Computed values

ZnTe [F-43m], Cl on Te's site next to a vacancy of Te; HSE06 hybrid DFT (remark: the host may rearrange around Cl_Te–v_Te(+1); v_Te can rearrange into a lower defect); pair binding energy for (Cl_Te-Va_Te)⁺¹ from Cl_Te⁺¹ + Va_Te⁰ (positive = bound) 0.47 eV